MeOH adsorbed on Si(111), with one CH3 on each top Si atom (undissociated, 0.87 molecules/nm²) was studied in r2SCAN+rVV10, where its minimum non-bonding separation of adsorbate O from surface H equals 2.62 Å, its maximum adsorption-induced C–O bond length change equals 0.001 Å, its maximum adsorption-induced C–H bond length change equals 0.001 Å and its maximum adsorption-induced O–H bond length change equals 0.001 Å. Cr(CO)6 adsorbed on β-Si3N4(0001) with 6.0 NH2 and 6.0 NH per nm² (coverage 0.67 per nm², intact) was studied in r2SCAN+rVV10, where its minimum non-bonding separation of adsorbate O from surface H equals 2.52 Å.